According to r2SCAN ΔSCF on r2SCAN+rVV10 geometries, an F atom (bonded to C; F-C 1.43 Å; one of 2 alike) of intact adsorbed hexafluorobutadiene on bare (001) surface of monoclinic HfO2 (θ = 0.95 nm⁻²) (remark: not checked against measurements; the surface is metastable, as it has a lower form; at best metastable, as a reacted form is lower; a bond of the surface opens) has a core-level F 1s binding-energy shift (relative to F bonded to C in gaseous C4F6, a mean over 2 such atoms) of -2.87 eV, an initial-state part of the F 1s shift (relative to F bonded to C in gaseous C4F6, a mean over 2 such atoms) of -1.06 eV and a final-state (screening) part of the F 1s shift (relative to F bonded to C in gaseous C4F6, a mean over 2 such atoms) of -1.81 eV.